Computed values

| crystal | symmetry | case | functional | volume [Å³/atom] |
|---|---|---|---|---|
| ordered Ga0.5Al0.5Se0.75S0.25 | P3m1 | - | PBEsol+D3 | 23.4 |
| CsCN (caesium cyanide) | R3m | - | DFT (LDA) | 22.3 |
| InGa6As7 | R3m | - | DFT-HSE06 | 23.6 |
| NaCaIrH6 | P4/nmm | -0.8% biaxial strain in the (001) plane | DFT-r2SCAN | 10.4 |
| CaLaN | P4/nmm | - | SG4 | 26.3 |
| HfFePd6 | P4/mmm | - | PET-OMat-S (machine-learned potential) | 15.4 |
| Cu2MnF6 | C2/m | - | DFT-PBEsol | 11.2 |
| W2FeB2 | P4/mbm | +1% uniaxial strain along [001] | DFT-PBEsol | 10.3 |
| TaNb2Ru8Co | Cm | -1.5% biaxial strain in the (001) plane | DFT-r2SCAN | 14.0 |
| Cs2NaCoC6N6 | Fm-3m | - | PET-OMat-S (machine-learned potential) | 21.0 |
| TiTaSi | I4/mmm | - | GAM | 15.9 |
| MgPb3Se4 | P-43m | - | DFT-PBEsol | 35.5 |